First-principles data

| Crystal | Space group | System | Functional | Remark | Result |
|---|---|---|---|---|---|
| Si3Ge (P-4m2) with Ga on 6.25% of the Ge sites (7.5×10²⁰ cm⁻³) | - | ordered alloy, periodic array of neutral dopants, at the undoped r2SCAN lattice, no spin-orbit coupling | HSE06 on r2SCAN geometries | this method missed its lab check | optical mass m_opt of the pristine host in the rigid-band approximation (RBA) at equivalent hole doping 0.348 mₑ; rigid-band unscreened plasma energy of the pristine host at equal hole density 1.73 eV |
| gaseous InMe2(SMe)⁻ | - | doublet, anion of: (methanethiolato)dimethylindium | ωB97X-D3(BJ) | - | centre-to-ligand In–C distance 2.213 Å; In–S distance 2.517 Å; θ_C-In-C 112 degrees; C–In–S valence angle 104 degrees |
| tellurium–lutetium neutral-atom pair in isolation | - | lowest potential curve found, separated-atom asymptote set to zero | scalar-relativistic CCSD(T) | not checked against measurements | interaction energy at a separation of 1.2 Å 123.6 eV; interaction energy at a separation of 1.3 Å 82.51 eV; interaction energy at a separation of 1.4 Å 55.23 eV; interaction energy at a separation of 1.5 Å 37.26 eV; interaction energy at a separation of 1.6 Å 24.82 eV; interaction energy at a separation of 1.8 Å 9.584 eV |
| copper (Cu) | Fm-3m | freestanding 5.06 nm (110) film, 40 atomic layers thick, [1-10] transport at 300 K, states projected onto atom-centered spheres | DFT-r2SCAN | - | relative contribution of atomic layer 19 from the top to the ballistic conductance 2.5 %; relative contribution of atomic layer 20 from the top to the ballistic conductance 2.5 % |
| InGaZnO4 | P2/m | Ir on Ga's site, Ga and Zn ordered in rows, charge +3, spin 1/2, about Cs symmetry, nucleus: O with 1 Ir at 1.79 Å, 1 Ga at 2.10 Å and 1 Zn at 2.22 Å, 1.79 Å from the atom with the most spin, mean of 2 alike | DFT-HSE06 | - | oxygen-17 hyperfine interaction tensor eigenvalue closest to zero 11.6 MHz; principal component of A(¹⁷O) with the second-largest magnitude 13.5 MHz; largest-magnitude principal value of the ¹⁷O hyperfine tensor -68.4 MHz; core-polarisation term of the isotropic ¹⁷O HFCC 21.6 MHz |
| a shorted capacitor of polar (Pca21) HfO2 (001) between Co-ended CoSi2(001) electrodes | - | 8 cation planes thick, fluorite-type CoSi2 strained to fit the film, abrupt single-domain model, polarization counted from cubic fluorite | self-consistent HSE06 on r2SCAN+rVV10 geometries | the same calculation in HSE06 missed its lab check; the electrode is strained by up to 5.6%; a hybrid is unreliable in the metal | electron barrier Φ_e at the interface with negative bound polarization charge 2.36 eV; n-type SBH (polarization into the interface) 3.77 eV; Φ_p (P pointing away from the interface) 3.84 eV; E_F − E_V at the interface that the polarisation points towards 2.44 eV |
| aqueous species Zn(OH)4²⁻ | - | tetrahedral, S = 0 | ωB97M-V/SMD//B3LYP-D4 with 12 explicit outer waters | - | mean sum of IAO partial charges on the outer water molecules -0.85 e |
| amorphous mixed oxide of indium, gallium and zinc in the atomic proportions 1:2:1 | - | O atom (bonded to 1 In, 2 Ga and 1 Zn; 3.61 Å from the defect) at interstitial H (charge +1; as a hydroxyl; nearest metals Ga at 2.3 Å, Zn at 2.4 Å, Ga at 2.5 Å, Zn at 2.7 Å and Ga at 2.9 Å) | HSE06 on r2SCAN geometries | such values missed their lab check; a learned potential made the glass | ¹⁷O quadrupolar coupling constant C_Q -2.60 MHz |